Mg4NbV4P15O48 [P1] by r2SCAN+U (remark: the magnetic order is undecided) → net spin moment 0.2 μ_B/atom
BeSiP2 [P-4m2] by r²SCAN → net spin moment 0.0 μ_B/atom
Bi3Al3W2S13 [P312] by HSE06+D3 → net spin moment 0.0 μ_B/atom
HfZnGa5 [P4/mmm] by r²SCAN → net spin moment 0.0 μ_B/atom
CuSi2N3 [Cmc2_1] by r²SCAN → net spin moment 0.0 μ_B/atom
UB2 [P6/mmm] by r²SCAN (remark: the magnetic order is undecided) → net spin moment 0.4 μ_B/atom
LiNi5Sn3 [P6_3/mcm] by r²SCAN → net spin moment 0.0 μ_B/atom
BiAsTe3 [P2_1/m] by r2SCAN+rVV10 → net spin moment 0.0 μ_B/atom
W4SbAs2Se8 [P-1] by r2SCAN+D4 → net spin moment 0.0 μ_B/atom
VFeBi [F-43m] by r²SCAN → net spin moment 0.0 μ_B/atom
Ni2Cu2Be3Si [Pn-3m] by r²SCAN → net spin moment 0.0 μ_B/atom
K2Ti2O5 [C2/m] by HSE → net spin moment 0.0 μ_B/atom
Y15CdIn15SiO48 [P1] by HSE → net spin moment 0.0 μ_B/atom
ordered Na0.5Li0.5GeN [P6_3/mmc] by r2SCAN+rVV10 → net spin moment 0.0 μ_B/atom
Ga4AlN5 [I-4m2] by r2SCAN+rVV10 → net spin moment 0.0 μ_B/atom
Nb2Co12P7 [P-6] by r²SCAN → net spin moment 0.5 μ_B/atom
IrSbP [P2_13] by r2SCAN+rVV10 → net spin moment 0.0 μ_B/atom
Th2MoO5 [I4/m] by r²SCAN → net spin moment 0.0 μ_B/atom
Nb8RuRh7Ge8 [F-43m] by r²SCAN → net spin moment 0.0 μ_B/atom
BeInSiN3 [Cc] by r²SCAN → net spin moment 0.0 μ_B/atom
SrCu2SiS4 [I-42m] by HSE06+D3 → net spin moment 0.0 μ_B/atom
rhombohedral ErOF by r²SCAN (remark: 4f moments left out) → net spin moment 0.0 μ_B/atom
ScFe4Si2 [Pnnm] by r²SCAN → net spin moment 0.0 μ_B/atom
CsLiZn3Al2Te7 [P222_1] by HSE06+D3 → net spin moment 0.0 μ_B/atom